First-principles data

| formula | space group | system | method | atomic volume [Å³/atom] |
|---|---|---|---|---|
| Sn2ZrS4Te2 | No. 164 | -0.75% uniaxial strain along [11-20] | rev-vdW-DF2 | 26 |
| Li2BaSiSTeSe2 | No. 8 | - | hybrid DFT (HSE06) | 26 |
| Pb3ZrTiRuO9 | No. 38 | - | r²SCAN+rVV10 | 13 |
| PtNi5Al6 intermetallic | No. 65 | - | DFT-PBEsol | 12 |